rhombohedral Ga₅O₃(BO₃)₃ in R-3c, no. 167, temperature: 300 | Boltzmann equation in PET-MAD, on a structure that the potential relaxed and DFT didn't | mean lattice thermal conductivity at 300 K by the Boltzmann equation in a learned potential: 4.71 W/(m K) | lattice thermal conductivity in its best direction at 300 K by the Boltzmann equation in a learned potential: 5.00 W/(m K) | lattice thermal conductivity in its worst direction at 300 K by the Boltzmann equation in a learned potential: 4.14 W/(m K) | ratio of the best direction's lattice thermal conductivity to the worst's at 300 K by the Boltzmann equation in a learned potential: 1.21 | mean lattice thermal conductivity with one isotope of each element at 300 K by the Boltzmann equation in a learned potential: 4.74 W/(m K) | mean width of the phonons, as a share of their frequency, at 300 K by the Boltzmann equation in a learned potential: 2.15 %
rhombohedral copper vanadium oxide CuVO₂ in R-3m, no. 166, temperature: 300 | Boltzmann equation in PET-OMat, on a structure that the potential relaxed and DFT didn't | mean lattice thermal conductivity at 300 K by the Boltzmann equation in a learned potential: 16.53 W/(m K) | lattice thermal conductivity in its best direction at 300 K by the Boltzmann equation in a learned potential: 23.47 W/(m K) | lattice thermal conductivity in its worst direction at 300 K by the Boltzmann equation in a learned potential: 13.06 W/(m K) | ratio of the best direction's lattice thermal conductivity to the worst's at 300 K by the Boltzmann equation in a learned potential: 1.80 | mean lattice thermal conductivity with one isotope of each element at 300 K by the Boltzmann equation in a learned potential: 16.64 W/(m K) | mean width of the phonons, as a share of their frequency, at 300 K by the Boltzmann equation in a learned potential: 5.22 %
tetragonal silver antimony telluride (AgSbTe₂) in P-42₁m, no. 113, temperature: 300 | Boltzmann equation in PET-MAD, on a structure that the potential relaxed and DFT didn't | mean lattice thermal conductivity at 300 K by the Boltzmann equation in a learned potential: 0.84 W/(m K) | lattice thermal conductivity in its best direction at 300 K by the Boltzmann equation in a learned potential: 1.04 W/(m K) | lattice thermal conductivity in its worst direction at 300 K by the Boltzmann equation in a learned potential: 0.44 W/(m K) | ratio of the best direction's lattice thermal conductivity to the worst's at 300 K by the Boltzmann equation in a learned potential: 2.35 | mean lattice thermal conductivity with one isotope of each element at 300 K by the Boltzmann equation in a learned potential: 0.84 W/(m K) | mean width of the phonons, as a share of their frequency, at 300 K by the Boltzmann equation in a learned potential: 6.07 % [experiment: AgSbTe2 (Fm-3m): thermal conductivity 0.006 W/(cm K) (298 K, lattice part)]
hexagonal BaSrPbW₃Si₃N₁₂ in P6₃, no. 173, temperature: 300 | Boltzmann equation in PET-MAD, on a structure that the potential relaxed and DFT didn't | mean lattice thermal conductivity at 300 K by the Boltzmann equation in a learned potential: 2.20 W/(m K) | lattice thermal conductivity in its best direction at 300 K by the Boltzmann equation in a learned potential: 2.32 W/(m K) | lattice thermal conductivity in its worst direction at 300 K by the Boltzmann equation in a learned potential: 2.15 W/(m K) | ratio of the best direction's lattice thermal conductivity to the worst's at 300 K by the Boltzmann equation in a learned potential: 1.08 | mean lattice thermal conductivity with one isotope of each element at 300 K by the Boltzmann equation in a learned potential: 2.23 W/(m K) | mean width of the phonons, as a share of their frequency, at 300 K by the Boltzmann equation in a learned potential: 1.84 %
orthorhombic LuSI in Pmmn, no. 59, temperature: 300 | Boltzmann equation in PET-MAD, on a structure that the potential relaxed and DFT didn't | mean lattice thermal conductivity at 300 K by the Boltzmann equation in a learned potential: 2.94 W/(m K) | lattice thermal conductivity in its best direction at 300 K by the Boltzmann equation in a learned potential: 4.90 W/(m K) | lattice thermal conductivity in its worst direction at 300 K by the Boltzmann equation in a learned potential: 0.25 W/(m K) | ratio of the best direction's lattice thermal conductivity to the worst's at 300 K by the Boltzmann equation in a learned potential: 19.89 | mean lattice thermal conductivity with one isotope of each element at 300 K by the Boltzmann equation in a learned potential: 2.96 W/(m K) | mean width of the phonons, as a share of their frequency, at 300 K by the Boltzmann equation in a learned potential: 1.90 %
monoclinic manganese platinum oxide MnPtO₄ in P2/m, no. 10, temperature: 300 | Boltzmann equation in PET-OMat, on a structure that the potential relaxed and DFT didn't | mean lattice thermal conductivity at 300 K by the Boltzmann equation in a learned potential: 12.17 W/(m K) | lattice thermal conductivity in its best direction at 300 K by the Boltzmann equation in a learned potential: 21.69 W/(m K) | lattice thermal conductivity in its worst direction at 300 K by the Boltzmann equation in a learned potential: 5.96 W/(m K) | ratio of the best direction's lattice thermal conductivity to the worst's at 300 K by the Boltzmann equation in a learned potential: 3.64 | mean lattice thermal conductivity with one isotope of each element at 300 K by the Boltzmann equation in a learned potential: 12.21 W/(m K) | mean width of the phonons, as a share of their frequency, at 300 K by the Boltzmann equation in a learned potential: 2.29 %
cubic IrSbTe in P2₁3, no. 198, temperature: 300, grain: 50 | Boltzmann equation in PET-MAD, on a structure that the potential relaxed and DFT didn't | mean lattice thermal conductivity at 300 K by the Boltzmann equation in a learned potential: 17.04 W/(m K) | lattice thermal conductivity in its best direction at 300 K by the Boltzmann equation in a learned potential: 17.04 W/(m K) | lattice thermal conductivity in its worst direction at 300 K by the Boltzmann equation in a learned potential: 17.04 W/(m K) | ratio of the best direction's lattice thermal conductivity to the worst's at 300 K by the Boltzmann equation in a learned potential: 1.00 | mean lattice thermal conductivity with one isotope of each element at 300 K by the Boltzmann equation in a learned potential: 17.54 W/(m K) | mean width of the phonons, as a share of their frequency, at 300 K by the Boltzmann equation in a learned potential: 0.23 %
monoclinic strontium nickelate (SrNiO₃) in C2/m, no. 12, temperature: 300 | Boltzmann equation in PET-MAD, on a structure that the potential relaxed and DFT didn't | mean lattice thermal conductivity at 300 K by the Boltzmann equation in a learned potential: 2.38 W/(m K) | lattice thermal conductivity in its best direction at 300 K by the Boltzmann equation in a learned potential: 3.20 W/(m K) | lattice thermal conductivity in its worst direction at 300 K by the Boltzmann equation in a learned potential: 1.78 W/(m K) | ratio of the best direction's lattice thermal conductivity to the worst's at 300 K by the Boltzmann equation in a learned potential: 1.80 | mean lattice thermal conductivity with one isotope of each element at 300 K by the Boltzmann equation in a learned potential: 2.39 W/(m K) | mean width of the phonons, as a share of their frequency, at 300 K by the Boltzmann equation in a learned potential: 3.34 %
rhombohedral LuAlB₂O₆ in R-3, no. 148, temperature: 300 | Boltzmann equation in PET-MAD, on a structure that the potential relaxed and DFT didn't | mean lattice thermal conductivity at 300 K by the Boltzmann equation in a learned potential: 11.34 W/(m K) | lattice thermal conductivity in its best direction at 300 K by the Boltzmann equation in a learned potential: 11.60 W/(m K) | lattice thermal conductivity in its worst direction at 300 K by the Boltzmann equation in a learned potential: 11.21 W/(m K) | ratio of the best direction's lattice thermal conductivity to the worst's at 300 K by the Boltzmann equation in a learned potential: 1.03 | mean lattice thermal conductivity with one isotope of each element at 300 K by the Boltzmann equation in a learned potential: 11.43 W/(m K) | mean width of the phonons, as a share of their frequency, at 300 K by the Boltzmann equation in a learned potential: 1.22 %
tetragonal yttrium copper oxide YCu₂O₄ in I4₁/a, no. 88, temperature: 300 | Boltzmann equation in PET-OMat, on a structure that the potential relaxed and DFT didn't | mean lattice thermal conductivity at 300 K by the Boltzmann equation in a learned potential: 11.11 W/(m K) | lattice thermal conductivity in its best direction at 300 K by the Boltzmann equation in a learned potential: 11.49 W/(m K) | lattice thermal conductivity in its worst direction at 300 K by the Boltzmann equation in a learned potential: 10.92 W/(m K) | ratio of the best direction's lattice thermal conductivity to the worst's at 300 K by the Boltzmann equation in a learned potential: 1.05 | mean lattice thermal conductivity with one isotope of each element at 300 K by the Boltzmann equation in a learned potential: 11.17 W/(m K) | mean width of the phonons, as a share of their frequency, at 300 K by the Boltzmann equation in a learned potential: 1.35 %
Li6NbS4I3 in R3, temperature: 300 | Boltzmann equation in PET-MAD, on a structure that the potential relaxed and DFT didn't | mean lattice thermal conductivity at 300 K by the Boltzmann equation in a learned potential: 1.68 W/(m K) | lattice thermal conductivity in its best direction at 300 K by the Boltzmann equation in a learned potential: 1.71 W/(m K) | lattice thermal conductivity in its worst direction at 300 K by the Boltzmann equation in a learned potential: 1.63 W/(m K) | ratio of the best direction's lattice thermal conductivity to the worst's at 300 K by the Boltzmann equation in a learned potential: 1.05 | mean lattice thermal conductivity with one isotope of each element at 300 K by the Boltzmann equation in a learned potential: 1.69 W/(m K) | mean width of the phonons, as a share of their frequency, at 300 K by the Boltzmann equation in a learned potential: 2.90 %
monoclinic calcium metavanadate (CaV₂O₆) in C2/m, no. 12, temperature: 300 | Boltzmann equation in PET-MAD, on a structure that the potential relaxed and DFT didn't | mean lattice thermal conductivity at 300 K by the Boltzmann equation in a learned potential: 2.97 W/(m K) | lattice thermal conductivity in its best direction at 300 K by the Boltzmann equation in a learned potential: 5.13 W/(m K) | lattice thermal conductivity in its worst direction at 300 K by the Boltzmann equation in a learned potential: 1.41 W/(m K) | ratio of the best direction's lattice thermal conductivity to the worst's at 300 K by the Boltzmann equation in a learned potential: 3.64 | mean lattice thermal conductivity with one isotope of each element at 300 K by the Boltzmann equation in a learned potential: 2.98 W/(m K) | mean width of the phonons, as a share of their frequency, at 300 K by the Boltzmann equation in a learned potential: 6.00 %
MgAl4As4Se in I-4, temperature: 300 | Boltzmann equation in PET-MAD, on a structure that the potential relaxed and DFT didn't | mean lattice thermal conductivity at 300 K by the Boltzmann equation in a learned potential: 26.41 W/(m K) | lattice thermal conductivity in its best direction at 300 K by the Boltzmann equation in a learned potential: 26.79 W/(m K) | lattice thermal conductivity in its worst direction at 300 K by the Boltzmann equation in a learned potential: 25.64 W/(m K) | ratio of the best direction's lattice thermal conductivity to the worst's at 300 K by the Boltzmann equation in a learned potential: 1.04 | mean lattice thermal conductivity with one isotope of each element at 300 K by the Boltzmann equation in a learned potential: 26.79 W/(m K) | mean width of the phonons, as a share of their frequency, at 300 K by the Boltzmann equation in a learned potential: 0.62 %
trigonal magnesium vanadium oxide Mg₄VO₅ in P-3m1, no. 164, temperature: 300 | Boltzmann equation in PET-OMat, on a structure that the potential relaxed and DFT didn't | mean lattice thermal conductivity at 300 K by the Boltzmann equation in a learned potential: 18.72 W/(m K) | lattice thermal conductivity in its best direction at 300 K by the Boltzmann equation in a learned potential: 20.86 W/(m K) | lattice thermal conductivity in its worst direction at 300 K by the Boltzmann equation in a learned potential: 14.44 W/(m K) | ratio of the best direction's lattice thermal conductivity to the worst's at 300 K by the Boltzmann equation in a learned potential: 1.45 | mean lattice thermal conductivity with one isotope of each element at 300 K by the Boltzmann equation in a learned potential: 19.94 W/(m K) | mean width of the phonons, as a share of their frequency, at 300 K by the Boltzmann equation in a learned potential: 1.15 %
rhombohedral HgInSbTe in R3m, no. 160, temperature: 300 | Boltzmann equation in PET-MAD, on a structure that the potential relaxed and DFT didn't | mean lattice thermal conductivity at 300 K by the Boltzmann equation in a learned potential: 1.80 W/(m K) | lattice thermal conductivity in its best direction at 300 K by the Boltzmann equation in a learned potential: 1.91 W/(m K) | lattice thermal conductivity in its worst direction at 300 K by the Boltzmann equation in a learned potential: 1.58 W/(m K) | ratio of the best direction's lattice thermal conductivity to the worst's at 300 K by the Boltzmann equation in a learned potential: 1.21 | mean lattice thermal conductivity with one isotope of each element at 300 K by the Boltzmann equation in a learned potential: 1.81 W/(m K) | mean width of the phonons, as a share of their frequency, at 300 K by the Boltzmann equation in a learned potential: 4.05 %
KCaWReO8 in I-4, temperature: 300 | Boltzmann equation in PET-MAD, on a structure that the potential relaxed and DFT didn't | mean lattice thermal conductivity at 300 K by the Boltzmann equation in a learned potential: 0.82 W/(m K) | mean lattice thermal conductivity with one isotope of each element at 300 K by the Boltzmann equation in a learned potential: 0.83 W/(m K) | mean width of the phonons, as a share of their frequency, at 300 K by the Boltzmann equation in a learned potential: 6.13 % | share of the lattice thermal conductivity that is tunnelling between modes at 300 K by the Boltzmann equation in a learned potential: 50.70 % | share of the heat-carrying phonons' scattering that is by four-phonon collisions at 300 K by the Boltzmann equation in a learned potential: 14.0 % | free path beyond which half of the heat is carried at 300 K by the Boltzmann equation in a learned potential: 5.0 nm
orthorhombic palladium platinum selenide PdPtSe₂ in Pmmm, no. 47, temperature: 300, grain: 50 | Boltzmann equation in PET-MAD, on a structure that the potential relaxed and DFT didn't | mean lattice thermal conductivity at 300 K by the Boltzmann equation in a learned potential: 20.57 W/(m K) | lattice thermal conductivity in its best direction at 300 K by the Boltzmann equation in a learned potential: 24.40 W/(m K) | lattice thermal conductivity in its worst direction at 300 K by the Boltzmann equation in a learned potential: 15.80 W/(m K) | ratio of the best direction's lattice thermal conductivity to the worst's at 300 K by the Boltzmann equation in a learned potential: 1.54 | mean lattice thermal conductivity with one isotope of each element at 300 K by the Boltzmann equation in a learned potential: 21.34 W/(m K) | mean width of the phonons, as a share of their frequency, at 300 K by the Boltzmann equation in a learned potential: 0.49 %
orthorhombic zinc germanium nitride (ZnGeN₂) in Pna2₁, no. 33, temperature: 300 | Boltzmann equation in PET-MAD, on a structure that the potential relaxed and DFT didn't | mean lattice thermal conductivity at 300 K by the Boltzmann equation in a learned potential: 66.86 W/(m K) | lattice thermal conductivity in its best direction at 300 K by the Boltzmann equation in a learned potential: 70.65 W/(m K) | lattice thermal conductivity in its worst direction at 300 K by the Boltzmann equation in a learned potential: 63.39 W/(m K) | ratio of the best direction's lattice thermal conductivity to the worst's at 300 K by the Boltzmann equation in a learned potential: 1.11 | mean lattice thermal conductivity with one isotope of each element at 300 K by the Boltzmann equation in a learned potential: 72.96 W/(m K) | mean width of the phonons, as a share of their frequency, at 300 K by the Boltzmann equation in a learned potential: 0.70 %
tetragonal cadmium diarsenide (CdAs₂) in I4₁22, no. 98, temperature: 300, grain: 50 | Boltzmann equation in PET-MAD, on a structure that the potential relaxed and DFT didn't | mean lattice thermal conductivity at 300 K by the Boltzmann equation in a learned potential: 3.24 W/(m K) | lattice thermal conductivity in its best direction at 300 K by the Boltzmann equation in a learned potential: 4.56 W/(m K) | lattice thermal conductivity in its worst direction at 300 K by the Boltzmann equation in a learned potential: 2.59 W/(m K) | ratio of the best direction's lattice thermal conductivity to the worst's at 300 K by the Boltzmann equation in a learned potential: 1.76 | mean lattice thermal conductivity with one isotope of each element at 300 K by the Boltzmann equation in a learned potential: 3.27 W/(m K) | mean width of the phonons, as a share of their frequency, at 300 K by the Boltzmann equation in a learned potential: 1.90 %
orthorhombic ZnAlON in Pmc2₁, no. 26, temperature: 300, grain: 20 | Boltzmann equation in PET-MAD, on a structure that the potential relaxed and DFT didn't | mean lattice thermal conductivity at 300 K by the Boltzmann equation in a learned potential: 29.03 W/(m K) | lattice thermal conductivity in its best direction at 300 K by the Boltzmann equation in a learned potential: 33.22 W/(m K) | lattice thermal conductivity in its worst direction at 300 K by the Boltzmann equation in a learned potential: 26.38 W/(m K) | ratio of the best direction's lattice thermal conductivity to the worst's at 300 K by the Boltzmann equation in a learned potential: 1.26 | mean lattice thermal conductivity with one isotope of each element at 300 K by the Boltzmann equation in a learned potential: 30.27 W/(m K) | mean width of the phonons, as a share of their frequency, at 300 K by the Boltzmann equation in a learned potential: 0.98 %
orthorhombic CsVTeO₆ in Pnma, no. 62, temperature: 300 | Boltzmann equation in PET-MAD, on a structure that the potential relaxed and DFT didn't | mean lattice thermal conductivity at 300 K by the Boltzmann equation in a learned potential: 3.52 W/(m K) | lattice thermal conductivity in its best direction at 300 K by the Boltzmann equation in a learned potential: 4.15 W/(m K) | lattice thermal conductivity in its worst direction at 300 K by the Boltzmann equation in a learned potential: 3.13 W/(m K) | ratio of the best direction's lattice thermal conductivity to the worst's at 300 K by the Boltzmann equation in a learned potential: 1.33 | mean lattice thermal conductivity with one isotope of each element at 300 K by the Boltzmann equation in a learned potential: 3.54 W/(m K) | mean width of the phonons, as a share of their frequency, at 300 K by the Boltzmann equation in a learned potential: 1.85 %
tetragonal magnesium zinc selenide MgZnSe₂ in P-4m2, no. 115, temperature: 300 | Boltzmann equation in PET-MAD, on a structure that the potential relaxed and DFT didn't | mean lattice thermal conductivity at 300 K by the Boltzmann equation in a learned potential: 17.28 W/(m K) | lattice thermal conductivity in its best direction at 300 K by the Boltzmann equation in a learned potential: 17.99 W/(m K) | lattice thermal conductivity in its worst direction at 300 K by the Boltzmann equation in a learned potential: 15.87 W/(m K) | ratio of the best direction's lattice thermal conductivity to the worst's at 300 K by the Boltzmann equation in a learned potential: 1.13 | mean lattice thermal conductivity with one isotope of each element at 300 K by the Boltzmann equation in a learned potential: 18.58 W/(m K) | mean width of the phonons, as a share of their frequency, at 300 K by the Boltzmann equation in a learned potential: 0.67 %
triclinic Sr₂CaHgHf₂ZrTiO₁₂ in P1, no. 1, temperature: 300 | Boltzmann equation in PET-MAD, on a structure that the potential relaxed and DFT didn't | mean lattice thermal conductivity at 300 K by the Boltzmann equation in a learned potential: 1.69 W/(m K) | lattice thermal conductivity in its best direction at 300 K by the Boltzmann equation in a learned potential: 1.78 W/(m K) | lattice thermal conductivity in its worst direction at 300 K by the Boltzmann equation in a learned potential: 1.58 W/(m K) | ratio of the best direction's lattice thermal conductivity to the worst's at 300 K by the Boltzmann equation in a learned potential: 1.12 | mean lattice thermal conductivity with one isotope of each element at 300 K by the Boltzmann equation in a learned potential: 1.70 W/(m K) | mean width of the phonons, as a share of their frequency, at 300 K by the Boltzmann equation in a learned potential: 4.38 %
monoclinic TaSbO₅ in P2₁/c, no. 14, temperature: 300 | Boltzmann equation in PET-MAD, on a structure that the potential relaxed and DFT didn't | mean lattice thermal conductivity at 300 K by the Boltzmann equation in a learned potential: 15.39 W/(m K) | lattice thermal conductivity in its best direction at 300 K by the Boltzmann equation in a learned potential: 18.91 W/(m K) | lattice thermal conductivity in its worst direction at 300 K by the Boltzmann equation in a learned potential: 11.95 W/(m K) | ratio of the best direction's lattice thermal conductivity to the worst's at 300 K by the Boltzmann equation in a learned potential: 1.58 | mean lattice thermal conductivity with one isotope of each element at 300 K by the Boltzmann equation in a learned potential: 15.41 W/(m K) | mean width of the phonons, as a share of their frequency, at 300 K by the Boltzmann equation in a learned potential: 0.90 %
HgCdZnS3 in Imm2, temperature: 300 | Boltzmann equation in PET-MAD, on a structure that the potential relaxed and DFT didn't | mean lattice thermal conductivity at 300 K by the Boltzmann equation in a learned potential: 1.39 W/(m K) | lattice thermal conductivity in its best direction at 300 K by the Boltzmann equation in a learned potential: 1.79 W/(m K) | lattice thermal conductivity in its worst direction at 300 K by the Boltzmann equation in a learned potential: 0.61 W/(m K) | ratio of the best direction's lattice thermal conductivity to the worst's at 300 K by the Boltzmann equation in a learned potential: 2.94 | mean lattice thermal conductivity with one isotope of each element at 300 K by the Boltzmann equation in a learned potential: 1.42 W/(m K) | mean width of the phonons, as a share of their frequency, at 300 K by the Boltzmann equation in a learned potential: 3.85 %
trigonal silver yttrium copper telluride Ag₂Y₃CuTe₆ in P31m, no. 157, temperature: 300 | Boltzmann equation in PET-MAD, on a structure that the potential relaxed and DFT didn't | mean lattice thermal conductivity at 300 K by the Boltzmann equation in a learned potential: 1.22 W/(m K) | lattice thermal conductivity in its best direction at 300 K by the Boltzmann equation in a learned potential: 1.42 W/(m K) | lattice thermal conductivity in its worst direction at 300 K by the Boltzmann equation in a learned potential: 0.82 W/(m K) | ratio of the best direction's lattice thermal conductivity to the worst's at 300 K by the Boltzmann equation in a learned potential: 1.73 | mean lattice thermal conductivity with one isotope of each element at 300 K by the Boltzmann equation in a learned potential: 1.22 W/(m K) | mean width of the phonons, as a share of their frequency, at 300 K by the Boltzmann equation in a learned potential: 3.79 %
Cs3ScB2O6 in P21/c, temperature: 300 | Boltzmann equation in PET-MAD, on a structure that the potential relaxed and DFT didn't | mean lattice thermal conductivity at 300 K by the Boltzmann equation in a learned potential: 0.66 W/(m K) | lattice thermal conductivity in its best direction at 300 K by the Boltzmann equation in a learned potential: 0.76 W/(m K) | lattice thermal conductivity in its worst direction at 300 K by the Boltzmann equation in a learned potential: 0.49 W/(m K) | ratio of the best direction's lattice thermal conductivity to the worst's at 300 K by the Boltzmann equation in a learned potential: 1.53 | mean lattice thermal conductivity with one isotope of each element at 300 K by the Boltzmann equation in a learned potential: 0.66 W/(m K) | mean width of the phonons, as a share of their frequency, at 300 K by the Boltzmann equation in a learned potential: 4.84 %
Mg11NiO12 in P4/mmm, temperature: 300, grain: 20 | Boltzmann equation in PET-OMat, on a structure that the potential relaxed and DFT didn't | mean lattice thermal conductivity at 300 K by the Boltzmann equation in a learned potential: 25.06 W/(m K) | mean lattice thermal conductivity with one isotope of each element at 300 K by the Boltzmann equation in a learned potential: 26.66 W/(m K) | mean width of the phonons, as a share of their frequency, at 300 K by the Boltzmann equation in a learned potential: 1.05 % | share of the heat-carrying phonons' scattering that is by four-phonon collisions at 300 K by the Boltzmann equation in a learned potential: 8.8 % | free path beyond which half of the heat is carried at 300 K by the Boltzmann equation in a learned potential: 26.4 nm | mean lattice thermal conductivity in grains of 20 nm at 300 K by the Boltzmann equation in a learned potential: 10.59 W/(m K)
YZnAsO in P4/nmm, temperature: 300 | Boltzmann equation in PET-MAD, on a structure that the potential relaxed and DFT didn't | mean lattice thermal conductivity at 300 K by the Boltzmann equation in a learned potential: 4.87 W/(m K) | mean lattice thermal conductivity with one isotope of each element at 300 K by the Boltzmann equation in a learned potential: 4.89 W/(m K) | mean width of the phonons, as a share of their frequency, at 300 K by the Boltzmann equation in a learned potential: 3.10 % | share of the lattice thermal conductivity that is tunnelling between modes at 300 K by the Boltzmann equation in a learned potential: 4.00 % | share of the heat-carrying phonons' scattering that is by four-phonon collisions at 300 K by the Boltzmann equation in a learned potential: 6.0 % | free path beyond which half of the heat is carried at 300 K by the Boltzmann equation in a learned potential: 14.0 nm
monoclinic zinc hafnium titanium nitride Zn₂HfTiN₄ in Pc, no. 7, temperature: 300 | Boltzmann equation in PET-MAD, on a structure that the potential relaxed and DFT didn't | mean lattice thermal conductivity at 300 K by the Boltzmann equation in a learned potential: 19.71 W/(m K) | lattice thermal conductivity in its best direction at 300 K by the Boltzmann equation in a learned potential: 20.65 W/(m K) | lattice thermal conductivity in its worst direction at 300 K by the Boltzmann equation in a learned potential: 18.16 W/(m K) | ratio of the best direction's lattice thermal conductivity to the worst's at 300 K by the Boltzmann equation in a learned potential: 1.14 | mean lattice thermal conductivity with one isotope of each element at 300 K by the Boltzmann equation in a learned potential: 20.18 W/(m K) | mean width of the phonons, as a share of their frequency, at 300 K by the Boltzmann equation in a learned potential: 1.16 %
cubic Be₄TeO₇ in F-43m, no. 216, temperature: 300 | Boltzmann equation in PET-MAD, on a structure that the potential relaxed and DFT didn't | mean lattice thermal conductivity at 300 K by the Boltzmann equation in a learned potential: 66.88 W/(m K) | lattice thermal conductivity in its best direction at 300 K by the Boltzmann equation in a learned potential: 66.88 W/(m K) | lattice thermal conductivity in its worst direction at 300 K by the Boltzmann equation in a learned potential: 66.88 W/(m K) | ratio of the best direction's lattice thermal conductivity to the worst's at 300 K by the Boltzmann equation in a learned potential: 1.00 | mean lattice thermal conductivity with one isotope of each element at 300 K by the Boltzmann equation in a learned potential: 70.78 W/(m K) | mean width of the phonons, as a share of their frequency, at 300 K by the Boltzmann equation in a learned potential: 0.30 %
monoclinic calcium platinum iridium oxide CaPtIr₂O₆ in C2/m, no. 12, temperature: 300 | Boltzmann equation in PET-MAD, on a structure that the potential relaxed and DFT didn't | mean lattice thermal conductivity at 300 K by the Boltzmann equation in a learned potential: 19.73 W/(m K) | lattice thermal conductivity in its best direction at 300 K by the Boltzmann equation in a learned potential: 29.92 W/(m K) | lattice thermal conductivity in its worst direction at 300 K by the Boltzmann equation in a learned potential: 3.84 W/(m K) | ratio of the best direction's lattice thermal conductivity to the worst's at 300 K by the Boltzmann equation in a learned potential: 7.79 | mean lattice thermal conductivity with one isotope of each element at 300 K by the Boltzmann equation in a learned potential: 19.98 W/(m K) | mean width of the phonons, as a share of their frequency, at 300 K by the Boltzmann equation in a learned potential: 0.70 %